First-principles data

mBJ gives tetragonal ZnCd<sub>4</sub>Se<sub>5</sub> (I-4m2) a directionally averaged hole effective mass (harmonic mean) of 0.413 m_0.
AM05 predicts that β-tridymite SiO<sub>2</sub> (P6<sub>3</sub>/mmc) (+2.4% biaxial strain parallel to (0001)) (remark: doubtful) has a directionally averaged hole effective mass (harmonic mean) of 1.458 m_0.
GGA-PBEsol gives orthorhombic Al<sub>3</sub>PAs<sub>2</sub> (Imm2) (ε_[010] = -1%, uniaxial) a directionally averaged hole effective mass (harmonic mean) of 0.273 m_0, an E(ε) − E(0) of 0.773 meV per atom and a longitudinal stress in uniaxial tension (+) or compression (−) of -1.129 GPa.
LDA predicts that GaAlO3 (R-3) (+2.4% uniaxial strain along [0001]) has a directionally averaged hole effective mass (harmonic mean) of 1.657 m_0.